Computed values

Calculations on V<sub>Ta</sub> (q = 0) (site 2 of 2) in Co12 Nb1 Ta3 [P-6m2] (48-atom simulation cell) with DFT-PBEsol yield a mean outward relaxation of the nearest neighbours around the defect of -0.085 Å and a maximum atomic displacement in the host lattice of 0.121 Å.

Calculations on the (11-20) surface of La2CoRhO6 [R-3] (8.4 Å film) with DFT-PBEsol (remark: doubtful) yield a WF of 4.8 eV.

Calculations on P<sub>O</sub> (site 5 of 8) in Ba1 Hf2 O5 [C2/m] (substituted fraction x = 1/30) with DFT-r2SCAN yield a net spin magnetization integrated over the cell of 1 μ_B and a largest local magnetic moment (spin contribution) of 0.501 μ_B.

Calculations on a (111)-oriented film of Fr2 I6 Pt1 (~13 Å thick, indexed on the ordered crystal's axes, outermost Fr replaced by Cs) with mBEEF yield an electron affinity (EA) of 4.7 eV.

With DFT-r2SCAN, we obtain for GeC2N4 [Pn-3m] (remark: doubtful: two programs disagree under PBEsol) a formation enthalpy of 0.2 eV atom⁻¹.

Calculations on Ba2 Ca2 Co1 Mn1 N4 [Cm] with PET-OMat-S (machine-learned potential) yield an average volume per atom of 20 A^3/atom.

With r²SCAN+rVV10, we obtain for Ta<sub>La</sub> in Fe1 La2 Li1 O6 [R-3] (substituted fraction x = 1/8) (remark: not the ground state) a net spin magnetization integrated over the cell of 14 μ_B and a largest local magnetic moment (spin contribution) of 2.955 μ_B.

Calculations on Ta1 W1 [Fd-3m] with DFT-PBEsol yield an average volume per atom of 16 A^3/atom.

Calculations on Mg1 O5 Si2 [Cmcm] with DFT-PBEsol yield an average volume per atom of 10 A^3/atom.

Calculations on GeBiTe3 [P21/m] with DFT-r2SCAN yield a DOS within ~0.2 eV of E<sub>F</sub> of 0.485 states/eV per atom.

With DFT-HSE06, we obtain for Hf<sub>Zr</sub> in Al3 Zn3 Zr2 [Pmmm] (substituted fraction x = 1/8) a substitutional energy of 0.4 eV.

Calculations on the (110) surface of Zr4CoPd [P4/mcc] (9.1 Å film) with EAM (force field) yield a γ<sub>surf</sub> of 1.4 J m-2.

Calculations on an ultrathin sheet of Bi2 S3 Sb2 Te3 [P2/m] (2 monolayers) with TASK yield a VBM depth below vacuum of 5.0 eV.

With N12-SX, we obtain for the (11-20) surface of Ba1 Cu1 Sb1 [P6<sub>3</sub>/mmc] (slab thickness = 6.8 Å) a calculated minimum vertical band gap of 1.060 eV.

With vdW-DF2, we obtain for V<sub>Se</sub> (q = 0) (site 5 of 5) in Hf2 S1 Se5 Ta1 [P3m1] (36-atom simulation cell) a DOS within ~0.4 eV of E<sub>F</sub> of 0.399 states/eV per atom.

With DFT-r2SCAN, we obtain for the (010) surface of Mn1 O8 Sb2 V1 [Cmmm] (slab thickness = 9.8 Å) a γ<sub>surf</sub> of 0.7 J m-2.

With DFT-r2SCAN, we obtain for the (100) surface of LaIrGa3 [I4mm] (8.6 Å film) a γ<sub>surf</sub> of 1.2 J m-2.

With DFT-PBEsol, we obtain for the (10-10) surface of Ba1 Ca6 [R-3] (slab thickness = 14.2 Å) a WF of 2.7 eV.

Calculations on the (10-11) surface of Au2AgZn4 [R-3m] (7.4 Å film) with HSEsol (remark: doubtful: it includes the strain energy of another functional's geometry) yield a γ<sub>surf</sub> of 1.1 J m-2.

Calculations on the (110) surface of S4 Sc5 Si1 [I4/m] (slab thickness = 5.8 Å) with DFT (LDA) (remark: doubtful: it includes the strain energy of another functional's geometry) yield a γ<sub>surf</sub> of 1.1 J m-2.

Calculations on V<sub>Pd</sub> (q = 0) (next to 6 Ni, 2 Pd and 4 Sn) in Ni3 Pd3 Sn2 [Pmmm] (32-atom supercell, referenced to the pure elements) with DFT-HSE06 (remark: doubtful: it includes the strain energy of another functional's geometry) yield a ΔE<sub>f</sub> of 1.7 eV.

With LAK, we obtain for V<sub>S</sub> (q = 0) (next to 3 Ta) in S4 Ta1 W1 [P-6m2] (24-atom supercell, referenced to the pure elements) (remark: doubtful: it includes the strain energy of another functional's geometry) a ΔE<sub>f</sub> of 2.6 eV.

With r²SCAN+D3(BJ), we obtain for V<sub>Te</sub> (q = 0) (site 4 of 5) in Cd4 Hg1 Te5 [Cm] (30-atom supercell, referenced to the pure elements) a ΔE<sub>f</sub> of 2.0 eV.

With DFT-PBEsol, we obtain for the (110) surface of TiNiCuAl [F-43m] (6.2 Å film) a WF of 4.4 eV.

Calculations on the (11-20) surface of Ge1 In2 S1 Te2 [P3m1] (slab thickness = 4.1 Å) with DFT-r2SCAN yield a γ<sub>surf</sub> of 0.1 J m-2.

Calculations on V<sub>Se</sub> (q = 0) in a sheet of Br1 H1 Hf1 Se1 (36-atom supercell, referenced to the pure elements) with DFT-PBEsol yield a ΔE<sub>f</sub> of 3.1 eV.

Calculations on the (001) surface of Bi1 Ir1 O4 [P2<sub>1</sub>/c] (slab thickness = 3.7 Å) with DFT-r2SCAN yield a γ<sub>surf</sub> of 0.7 J m-2.

Calculations on Hg<sub>B</sub> in B1 N1 [F-43m] (substituted fraction x = 1/27) with PBEsol+D3(BJ) (remark: doubtful) yield a net spin magnetization integrated over the cell of 0.498 μ_B and a largest local magnetic moment (spin contribution) of 0.073 μ_B.

With DFT-r2SCAN, we obtain for V<sub>Al</sub> (q = 0) (site 3 of 3) in Al3 As4 Ga2 Sb1 [Imm2] (30-atom simulation cell) (remark: doubtful: the moment doesn't fit the electron count, so bands are partly filled on this k-mesh) a net spin magnetization integrated over the cell of 1.865 μ_B and a largest local magnetic moment (spin contribution) of 0.240 μ_B.

With DFT-PBEsol, we obtain for Cu<sub>Mg</sub> (q = 0) in Ag1 Au1 Cu1 Mg3 Y3 [P3] (27-atom supercell, referenced to the pure elements) a ΔE<sub>f</sub> of 0.4 eV.

With DFT-HSE06, we obtain for a neutral Cu-on-Hf antisite in Hf3RhCoCuAl3 [P-6] (27-atom cell, from the pure elements) (remark: doubtful: it includes the strain energy of another functional's geometry) a ΔE<sub>f</sub> of 2.3 eV.

With HISS, we obtain for the (10-10) surface of La6ZnBi2 [P-62m] (15.0 Å film) (remark: doubtful: it includes the strain energy of another functional's geometry) a γ<sub>surf</sub> of 0.7 J m-2.